Simulation summary

| Formula | Symmetry | Case | Theory | Result |
|---|---|---|---|---|
| orthorhombic WGeSi | Ibam, orthorhombic | +1.2% [010] uniaxial strain | r2SCAN | lattice constant a 7.972 Å; lattice constant b 9.379 Å; lattice constant c 4.613 Å; density 10.96 g/cm³; mean distance to the nearest neighbour 2.614 Å; shortest distance from Si to its first shell of neighbours 2.613 Å |
| InGaPSb | P3m1 | at 6 GPa | PBEsol | lattice constant a 4.100 Å; lattice constant c 6.772 Å; density 5.681 g/cm³; mean distance to the nearest neighbour 2.415 Å; shortest distance from In to its first shell of neighbours 2.499 Å; longest distance from In to its first shell of neighbours 2.730 Å |
| tetragonal In3PAs2 | I-4m2, tetragonal | biaxial ε_∥ = +3%, (001) plane | PBEsol | lattice constant a 4.389 Å; lattice constant c 17.39 Å; density 5.205 g/cm³; mean distance to the nearest neighbour 2.621 Å; shortest distance from As to its first shell of neighbours 2.649 Å; longest distance from As to its first shell of neighbours 2.650 Å |
| trigonal MnVOF5 | P31, trigonal | - | PBE+U | lattice constant a 5.464 Å; lattice constant c 13.78 Å |
| rhombohedral Pt3SSe5 | R3, rhombohedral | - | PBE+D3(BJ) | lattice constant a 6.474 Å; lattice constant c 14.44 Å; density 9.621 g/cm³; mean distance to the nearest neighbour 2.476 Å; shortest distance from Pt to its first shell of neighbours 2.422 Å; longest distance from Pt to its first shell of neighbours 2.528 Å |
| TaNb4C5 | C2/m | +3% uniaxial strain along [010] | PBEsol | lattice constant a 10.33 Å; lattice constant b 3.238 Å; lattice constant c 7.640 Å; density 9.114 g/cm³; mean distance to the nearest neighbour 2.210 Å; shortest distance from C to its first shell of neighbours 2.198 Å |
| TmY2Co13C2 | P6/mmm | - | PBE | lattice constant a 4.965 Å; lattice constant c 10.59 Å |
| cubic molybdenum manganese carbide Mo6Mn6C | Fd-3m, cubic | - | PBE | lattice constant a 10.97 Å |